Simulation summary

Cu replacing Si in 3C-SiC in F$\bar{4}$3m, no. 216 (net magnetization 2 μB (q = +1), 3 μB (q = 0)) was studied in HSE06 hybrid DFT (remark: the spin is unsure; such values missed their lab check), where its relaxation energy (charge +1, from the geometry of charge 0) equals 0.19 eV, its Huang Rhys factor (charge +1, from the geometry of charge 0) equals 2.8, its effective phonon energy (charge +1, along the +1/0 configuration coordinate) equals 51 meV, its relaxation energy (charge 0, from the geometry of charge +1) equals 0.20 eV, its Huang Rhys factor (charge 0, from the geometry of charge +1) equals 2.9 and its effective phonon energy (charge 0, along the +1/0 configuration coordinate) equals 54 meV.
Within DD-r2SCAN, the Bi–C complex (Bi$_\text{Si}$–C$_\text{Si}$) in Si (net magnetization 0 μB (q = +1), 1 μB (q = 0)) (remark: such values missed their lab check) is found to have a relaxation energy (charge +1, from the geometry of charge 0) of 0.33 eV, a Huang Rhys factor (charge +1, from the geometry of charge 0) of 10, an effective phonon energy (charge +1, along the +1/0 configuration coordinate) of 32 meV, a relaxation energy (charge 0, from the geometry of charge +1) of 0.20 eV, a Huang Rhys factor (charge 0, from the geometry of charge +1) of 8.8 and an effective phonon energy (charge 0, along the +1/0 configuration coordinate) of 23 meV.
The vacancy–H complex (V$_\text{As}$–H$_\text{i}$) in GaAs (net magnetization 1 μB (q = +1), 0 μB (q = 0)) was studied in HISS (remark: one charge is never the lowest (negative U); such values missed their lab check), where its relaxation energy (charge 0, from the geometry of charge +1) equals 0.77 eV.
Within r2SCAN meta-GGA, Cu replacing Ti in rutile TiO$_{2}$ (net magnetization 1 μB (q = -2), 0 μB (q = -3)) (remark: depends on the cell's size; such values missed their lab check) is found to have a relaxation energy (charge -2, from the geometry of charge -3) of 0.62 eV, a Huang Rhys factor (charge -2, from the geometry of charge -3) of 11, an effective phonon energy (charge -2, along the -2/-3 configuration coordinate) of 43 meV, a relaxation energy (charge -3, from the geometry of charge -2) of 0.60 eV, a Huang Rhys factor (charge -3, from the geometry of charge -2) of 11 and an effective phonon energy (charge -3, along the -2/-3 configuration coordinate) of 39 meV.
Within HSE06 hybrid DFT, Zn on Al's site next to a vacancy of N in wurtzite AlN in P63mc (net spin 1 μB at charge -1 and 0 μB at charge -2) (remark: such values missed their lab check) is found to have a relaxation energy (charge -1, from the geometry of charge -2) of 0.79 eV, a Huang Rhys factor (charge -1, from the geometry of charge -2) of 16, an effective phonon energy (charge -1, along the -1/-2 configuration coordinate) of 41 meV, a relaxation energy (charge -2, from the geometry of charge -1) of 0.75 eV, a Huang Rhys factor (charge -2, from the geometry of charge -1) of 15 and an effective phonon energy (charge -2, along the -1/-2 configuration coordinate) of 42 meV.
Within DD-r2SCAN, Sb replacing Zn in ZnO (net magnetization 1 μB (q = +2), 0 μB (q = +1)) (remark: one charge is never the lowest (negative U); such values missed their lab check) is found to have a relaxation energy (charge +2, from the geometry of charge +1) of 0.93 eV, a Huang Rhys factor (charge +2, from the geometry of charge +1) of 33, an effective phonon energy (charge +2, along the +2/+1 configuration coordinate) of 24 meV, a relaxation energy (charge +1, from the geometry of charge +2) of 0.81 eV, a Huang Rhys factor (charge +1, from the geometry of charge +2) of 25 and an effective phonon energy (charge +1, along the +2/+1 configuration coordinate) of 27 meV.
The Ga–vacancy complex (Ga$_\text{Si}$–V$_\text{Ge}$) in zinc-blende SiGe in F$\bar{4}$3m, no. 216 (ordered alloy, total magnetic moment 1 μB for q = 0 and 2 μB for q = -1) was studied in HISS (remark: the same atoms are lower as another defect; the spin is unsure; such values missed their lab check), where its relaxation energy (charge 0, from the geometry of charge -1) equals 0.13 eV, its Huang Rhys factor (charge 0, from the geometry of charge -1) equals 13, its effective phonon energy (charge 0, along the 0/-1 configuration coordinate) equals 10 meV, its relaxation energy (charge -1, from the geometry of charge 0) equals 0.23 eV, its Huang Rhys factor (charge -1, from the geometry of charge 0) equals 20 and its effective phonon energy (charge -1, along the 0/-1 configuration coordinate) equals 12 meV.
Within r2SCAN meta-GGA, S replacing O in ZrHfO$_{4}$ in Pc, no. 7 (1Hf+2Zr-coordinated O site (mean 2.11 Å), net spin polarization 0 μB in the 0 charge state and 1 μB in the -1 charge state, 0 state taken in its metastable configuration) (remark: from an extrapolated curve; such values missed their lab check) is found to have a relaxation energy (charge -1, from the geometry of charge 0) of 0.49 eV and a Huang Rhys factor (charge -1, from the geometry of charge 0) of 11.
Within DD-r2SCAN, the Al–S complex (Al$_\text{Ge}$–S$_\text{Ge}$) in Ge (net magnetization 0 μB (q = +1), 1 μB (q = 0)) (remark: depends on the cell's size; such values missed their lab check) is found to have a relaxation energy (charge +1, from the geometry of charge 0) of 0.04 eV, a Huang Rhys factor (charge +1, from the geometry of charge 0) of 2.9, an effective phonon energy (charge +1, along the +1/0 configuration coordinate) of 15 meV, a relaxation energy (charge 0, from the geometry of charge +1) of 0.04 eV, a Huang Rhys factor (charge 0, from the geometry of charge +1) of 2.6 and an effective phonon energy (charge 0, along the +1/0 configuration coordinate) of 13 meV.
Fe replacing Mg in MgO (net magnetization 4 μB (q = 0), 3 μB (q = -1)) was studied in r2SCAN meta-GGA (remark: such values missed their lab check), where its relaxation energy (charge 0, from the geometry of charge -1) equals 1.21 eV, its Huang Rhys factor (charge 0, from the geometry of charge -1) equals 16, its effective phonon energy (charge 0, along the 0/-1 configuration coordinate) equals 70 meV, its effective phonon energy (charge -1, along the 0/-1 configuration coordinate) equals 68 meV and its emission width at 0 K (hole capture at charge -1) equals 0.70 eV.
Within HISS, Ni replacing La in A-type La$_{2}$O$_{3}$ (total magnetic moment 2 μB for q = -1 and 1 μB for q = -2, metastable configuration at q = -2) (remark: it has rearranged away from the named sites; such values missed their lab check) is found to have a relaxation energy (charge -1, from the geometry of charge -2) of 1.53 eV and a relaxation energy (charge -2, from the geometry of charge -1) of 1.70 eV.
Within HISS, Mg replacing Ge in quartz-type GeO$_{2}$ (net magnetization 1 μB (q = +1), 0 μB (q = 0)) (remark: it has rearranged away from the named sites; the same atoms are lower as another defect; such values missed their lab check) is found to have a relaxation energy (charge +1, from the geometry of charge 0) of 1.45 eV, a Huang Rhys factor (charge +1, from the geometry of charge 0) of 38, an effective phonon energy (charge +1, along the +1/0 configuration coordinate) of 33 meV, a relaxation energy (charge 0, from the geometry of charge +1) of 1.56 eV, a Huang Rhys factor (charge 0, from the geometry of charge +1) of 36 and an effective phonon energy (charge 0, along the +1/0 configuration coordinate) of 38 meV.
Within HSE06 hybrid DFT, the W–vacancy complex (W$_\text{Hf}$–V$_\text{O}$) in monoclinic HfO$_{2}$ (O sublattice position coordinated by 4 Hf atoms, mean separation 2.20 Å, total spin magnetization 2 μB (charge state 0), 3 μB (charge state -1), metastable state of the -1 defect) (remark: from an extrapolated curve; such values missed their lab check) is found to have a relaxation energy (charge -1, from the geometry of charge 0) of 0.76 eV and a Huang Rhys factor (charge -1, from the geometry of charge 0) of 22.
The Ti–H complex (Ti$_\text{Si}$–H$_\text{i}$) in beta-Si$_{3}$N$_{4}$ (total magnetic moment 0 μB for q = +1 and 1 μB for q = 0, metastable configuration at q = 0) was studied in r2SCAN meta-GGA (remark: such values missed their lab check), where its relaxation energy (charge +1, from the geometry of charge 0) equals 0.75 eV, its Huang Rhys factor (charge +1, from the geometry of charge 0) equals 11, its effective phonon energy (charge +1, along the +1/0 configuration coordinate) equals 60 meV, its relaxation energy (charge 0, from the geometry of charge +1) equals 0.74 eV, its Huang Rhys factor (charge 0, from the geometry of charge +1) equals 11 and its effective phonon energy (charge 0, along the +1/0 configuration coordinate) equals 58 meV.
Within r2SCAN meta-GGA, Al replacing B in hexagonal BN (net magnetization 1 μB (q = -1), 0 μB (q = -2)) (remark: one charge is never the lowest (negative U); such values missed their lab check) is found to have a relaxation energy (charge -1, from the geometry of charge -2) of 1.04 eV, a Huang Rhys factor (charge -1, from the geometry of charge -2) of 23, an effective phonon energy (charge -1, along the -1/-2 configuration coordinate) of 41 meV, a relaxation energy (charge -2, from the geometry of charge -1) of 0.93 eV, a Huang Rhys factor (charge -2, from the geometry of charge -1) of 18 and an effective phonon energy (charge -2, along the -1/-2 configuration coordinate) of 46 meV.
Within HSE06 hybrid DFT, the Mg–vacancy complex (Mg$_\text{Ga}$–V$_\text{N}$) in GaN (net magnetization 0 μB (q = +2), 1 μB (q = +1)) (remark: one charge is never the lowest (negative U); such values missed their lab check) is found to have a relaxation energy (charge +2, from the geometry of charge +1) of 0.86 eV, a Huang Rhys factor (charge +2, from the geometry of charge +1) of 37, an effective phonon energy (charge +2, along the +2/+1 configuration coordinate) of 20 meV, a relaxation energy (charge +1, from the geometry of charge +2) of 0.98 eV, a Huang Rhys factor (charge +1, from the geometry of charge +2) of 38 and an effective phonon energy (charge +1, along the +2/+1 configuration coordinate) of 23 meV.
Within HSE06 hybrid DFT, Mn replacing Y in cubic Y$_{2}$O$_{3}$ (Y site surrounded by 6 O atoms averaging 2.28 Å away, m$_{tot}$(q = +1) = 3 μB, m$_{tot}$(q = 0) = 4 μB) (remark: such values missed their lab check) is found to have a relaxation energy (charge +1, from the geometry of charge 0) of 1.48 eV, a Huang Rhys factor (charge +1, from the geometry of charge 0) of 33, an effective phonon energy (charge +1, along the +1/0 configuration coordinate) of 41 meV, a relaxation energy (charge 0, from the geometry of charge +1) of 1.66 eV, a Huang Rhys factor (charge 0, from the geometry of charge +1) of 48 and an effective phonon energy (charge 0, along the +1/0 configuration coordinate) of 31 meV.
Rh replacing Ga in AlGaSb$_{2}$ in P$\bar{4}$m2, no. 115 (alloy with ordered site occupancies) was studied in HSE06 hybrid DFT (remark: a lower state may be missing; unreliable, as a larger cell changes the relaxation energy greatly), where its relaxation energy (electron capture at charge +1) equals 0.28 eV and its mean phonon energy (electron capture at charge +1) equals 14 meV.
Se replacing O in monoclinic ZrO$_{2}$ (O site surrounded by 4 Zr atoms averaging 2.21 Å away, m$_{tot}$(q = +5) = 1 μB, m$_{tot}$(q = +4) = 0 μB) was studied in HISS (remark: it has rearranged away from the named sites; one charge is never the lowest (negative U); an unsure charge correction; such values missed their lab check), where its relaxation energy (charge +5, from the geometry of charge +4) equals 0.94 eV, its Huang Rhys factor (charge +5, from the geometry of charge +4) equals 25, its effective phonon energy (charge +5, along the +5/+4 configuration coordinate) equals 31 meV, its relaxation energy (charge +4, from the geometry of charge +5) equals 1.05 eV, its Huang Rhys factor (charge +4, from the geometry of charge +5) equals 26 and its effective phonon energy (charge +4, along the +5/+4 configuration coordinate) equals 34 meV.
Ru on Ga's site in CuAu-I ordered InGaAs2 in P-4m2 (net spin 0 μB at charge +1 and 1 μB at charge 0) was studied in HISS (remark: such values missed their lab check), where its relaxation energy (charge +1, from the geometry of charge 0) equals 0.24 eV, its Huang Rhys factor (charge +1, from the geometry of charge 0) equals 18, its effective phonon energy (charge +1, along the +1/0 configuration coordinate) equals 13 meV, its relaxation energy (charge 0, from the geometry of charge +1) equals 0.23 eV, its Huang Rhys factor (charge 0, from the geometry of charge +1) equals 17 and its effective phonon energy (charge 0, along the +1/0 configuration coordinate) equals 13 meV.
Within HISS, La on Al's site in α-Al2O3 in R-3c (net spin 2 μB at charge +2 and 1 μB at charge +1) (remark: such values missed their lab check) is found to have a relaxation energy (charge +2, from the geometry of charge +1) of 1.32 eV, a Huang Rhys factor (charge +2, from the geometry of charge +1) of 23, an effective phonon energy (charge +2, along the +2/+1 configuration coordinate) of 47 meV, a relaxation energy (charge +1, from the geometry of charge +2) of 1.94 eV, a Huang Rhys factor (charge +1, from the geometry of charge +2) of 32 and an effective phonon energy (charge +1, along the +2/+1 configuration coordinate) of 55 meV.
F on O's site next to a vacancy of O in alpha-quartz SiO2 in P3221 (net spin 1 μB at charge +2 and 0 μB at charge +1, in a metastable form at charge +2) was studied in HISS (remark: one charge is never the lowest (negative U); the pair isn't bound at some charges; from an extrapolated curve; such values missed their lab check), where its relaxation energy (charge +2, from the geometry of charge +1) equals 2.04 eV and its Huang Rhys factor (charge +2, from the geometry of charge +1) equals 77.
Ni replacing Si in Si$_{2}$N$_{2}$O in Cmc2$_{1}$, no. 36 (net magnetization 4 μB (q = 0), 3 μB (q = -1)) was studied in DD-r2SCAN (remark: the spin is unsure; such values missed their lab check), where its relaxation energy (charge 0, from the geometry of charge -1) equals 0.91 eV, its Huang Rhys factor (charge 0, from the geometry of charge -1) equals 13, its effective phonon energy (charge 0, along the 0/-1 configuration coordinate) equals 58 meV, its relaxation energy (charge -1, from the geometry of charge 0) equals 1.01 eV, its Huang Rhys factor (charge -1, from the geometry of charge 0) equals 14 and its effective phonon energy (charge -1, along the 0/-1 configuration coordinate) equals 65 meV.
Al on Ga's site next to a vacancy of Ga in InGaZnO4 in P2/m (with its cations ordered, net spin 0 μB at charge -1 and 1 μB at charge -2, in a metastable form at charge -1) was studied in r2SCAN meta-GGA (remark: one charge is never the lowest (negative U); a lower electronic state was found; less sure for a partly filled level; such values missed their lab check), where its relaxation energy (charge -1, from the geometry of charge -2) equals 0.45 eV, its Huang Rhys factor (charge -1, from the geometry of charge -2) equals 15, its effective phonon energy (charge -1, along the -1/-2 configuration coordinate) equals 17 meV, its relaxation energy (charge -2, from the geometry of charge -1) equals 0.32 eV, its Huang Rhys factor (charge -2, from the geometry of charge -1) equals 7.1 and its effective phonon energy (charge -2, along the -1/-2 configuration coordinate) equals 18 meV.